Calculated properties

At the r2SCAN+rVV10 level, a neutral zinc vacancy in BeO2Zn [Pna21] (Zn-rich regime) shows a formation energy of 6.3 eV.
According to r2SCAN+rVV10, a neutral Mg vacancy in Mg5Te4S [I-4] (Mg-rich) has a formation energy of 4.4 eV.
According to r2SCAN meta-GGA, a neutral S vacancy in Sc2SbS [Pnma] (S-rich) has a formation energy of 4.9 eV.
At the r2SCAN meta-GGA level, a neutral nitrogen vacancy in AlNTi3 [Cmcm] (N-rich regime) shows a formation energy of 4.9 eV.